{"compound": "RhGaCa₂O₅", "space_group": "Cmc2₁", "method": "r²SCAN", "bulk modulus [GPa]": 101}
{"compound": "Ti₂SrO₅", "space_group": "Cmcm", "method": "r²SCAN", "bulk modulus [GPa]": 127}
{"compound": "InZr₆C", "space_group": "R3̄", "method": "r²SCAN", "bulk modulus [GPa]": 106}
{"compound": "ZnSeO3", "space_group": "Pnma", "method": "r²SCAN", "bulk modulus [GPa]": 94.0}
{"compound": "Hf₂Sc₂O₇", "space_group": "C2/m", "method": "r²SCAN", "bulk modulus [GPa]": 110}
{"compound": "PbAl2S4", "space_group": "Cccm", "method": "r²SCAN", "bulk modulus [GPa]": 41.9}
{"compound": "V₆Cu₂O₁₅", "space_group": "P1̄", "method": "r2SCAN+U", "bulk modulus [GPa]": 75.5}
{"compound": "CsPbBrCl2", "space_group": "P4/mbm", "method": "r2SCAN+rVV10", "bulk modulus [GPa]": 23.9}
{"compound": "GaAuHf₆", "space_group": "Pm3̄", "method": "r²SCAN", "bulk modulus [GPa]": 123}
{"compound": "ZnYPS", "space_group": "R3̄m", "method": "r2SCAN+rVV10", "bulk modulus [GPa]": 37.3}
{"compound": "Na₂TbWO₈P", "space_group": "Ibca", "method": "r²SCAN", "bulk modulus [GPa]": 64.2}
{"compound": "Zn₂Ba₂Si", "space_group": "C2/m", "method": "r²SCAN", "bulk modulus [GPa]": 30.7}
{"compound": "PtBiO₃", "space_group": "P2₁/m", "method": "r²SCAN", "bulk modulus [GPa]": 148}
{"compound": "Sc4ZrPd", "space_group": "P4/mmm", "method": "r²SCAN", "bulk modulus [GPa]": 71.8}
{"compound": "Ba₆GeO₂", "space_group": "C2/m", "method": "r2SCAN+rVV10", "bulk modulus [GPa]": 10.2}
{"compound": "TiIn₃Y₃Te₈", "space_group": "R3̄m", "method": "r2SCAN+rVV10", "bulk modulus [GPa]": 30.4}